[r²SCAN+rVV10] CsRb2Ca2Cl7 (I4/mmm): unsigned quadrupole coupling constant (QCC) of Rb = 8.13 MHz, highest ν_NQR(Rb) = 4.07 MHz, principal EFG component Vzz at the Ca site = -0.36 ×10²¹ V/m², (Vxx − Vyy)/Vzz at the Ca site = 0.00, unsigned quadrupole coupling constant (QCC) of Ca = 0.352 MHz, highest ν_NQR(Ca) = 0.075 MHz
[r²SCAN+rVV10] KPd2Sb2 (C2/m): ⟨V_Bader⟩(K) = 19.7 Å³, ⟨V_Bader⟩(Pd) = 22.4 Å³, ⟨V_Bader⟩(Sb) = 28.7 Å³
[r²SCAN+U+rVV10] NH4CoPO4·H2O (Pmn21) (remark: elastically unstable): second-order elastic constant C44 = 24.4 GPa, second-order elastic constant C55 = -3.6 GPa, second-order elastic constant C66 = 15.8 GPa
[DFT (r2SCAN)] Au5InBi (P4/mmm): density of states at the Fermi level with spin-orbit coupling = 0.36 per eV per atom
[DFT (r2SCAN)] Cs2Pb(SO4)2 (R-3m): principal EFG component Vzz at the Cs site = -2.36 ×10²¹ V/m², (Vxx − Vyy)/Vzz at the Cs site = 0.00, unsigned quadrupole coupling constant (QCC) of Cs = 0.195 MHz, highest ν_NQR(Cs) = 0.042 MHz, principal EFG component Vzz at the Pb site = -10.8 ×10²¹ V/m², (Vxx − Vyy)/Vzz at the Pb site = 0.00
[DFT (r2SCAN)] K2B12F12·4H2O (P-1): energy above the convex hull = 241 meV/atom, energy of cohesion = 4.77 eV atom⁻¹, density ρ = 2.02 g cm⁻³
[DFT (r2SCAN)] TaFe5Al4 (P4/mmm): mean Bader charge on tantalum atoms = 0.92 e, mean Bader charge on iron atoms = -1.38 e, mean Bader charge on aluminum atoms = 1.50 e
[r²SCAN shifted to the HSE06 gap] TlCu(BF4)2 (R-3): static refractive index n(0) = 1.49, ε∞ = 2.21, refractive index n (λ = 589 nm) = 1.50, static electronic birefringence = 0.004, refractive-index anisotropy at 589 nm = 0.006, Abbe number Vd = 58